Simulation summary

compound & symmetry & case & method & E$_{vac}$ − E$_F$ [eV] \\
\hline
ZrPd$_2$Zn$_2$(101) slab & P4/mbm & 10.6-Å-thick slab & r2SCAN & 4.00 \\
Co$_2$MoSi$_3$(11$\bar{2}$0) slab & R3m & 9.5-Å-thick slab & optB86b-vdW & 4.83 \\
LuCuIn(10$\bar{1}$0) slab & P$\bar{6}$2m & 12.6-Å-thick slab & r2SCAN & 3.59 \\
Ni$_2$AuGa(001) slab & Pmma & 12.3-Å-thick slab & HSE06 & 4.84 \\